Computed values

| Formula | Space group | Case | Theory | Remark | Formation energy E_f [eV] |
|---|---|---|---|---|---|
| CuInW2O8 | No. 3 | Va_{W} (q = 0) (site 2 of 2), 24-atom cell, chemical potentials of the pure elements | DFT (LDA) | doubtful: it includes the strain energy of another functional's geometry | 13.40 |
| TiSnS3Se | No. 156 | Va_{Ti} (q = 0) (next to 3 S and 3 Se), 36-atom cell, chemical potentials of the pure elements | r²SCAN+D3(BJ) | - | 5.70 |